DFT results

formula & symmetry & functional & result \\
\hline
YSc2N3 & P-3m1 & r2SCAN+rVV10 & bulk modulus B 198 GPa \\
Pd & Im$\bar{3}$m & revPBE & average DOS within approximately ±0.2 eV of the Fermi level 1.242 states/eV per atom; ⟨v$_F$⟩ 4.888 10⁵ m/s \\